According to r2SCAN, silver zinc tin sulfide [Pc] has a density of 4.759 g/cc, an average nearest-neighbor distance of 2.396 angstrom, a lattice parameter a of 6.614 angstrom, a b of 6.834 angstrom, a c-axis length of 10.49 angstrom and an interaxial angle β in the conventional cell of 129.0 degrees. As measured, Ag2ZnSnS4 (pirquitasite, I-4) has a density of 4.822 g/cm³ (X-ray density, natural mineral).